Calculated properties

Formula, Symmetry, Theory, Result
MgMnGa2O6, R3, r2SCAN+U, magnitude of CQ(Mn) 1.60 MHz; highest NQR transition frequency for Mn 0.478 MHz
KCr5Se8, C2/m, r2SCAN, stiffness coefficient c11 89.3 GPa; stiffness coefficient c12 28.6 GPa; stiffness coefficient c13 31.9 GPa; stiffness coefficient c22 120 GPa; stiffness coefficient c23 30.2 GPa; stiffness coefficient c33 83.8 GPa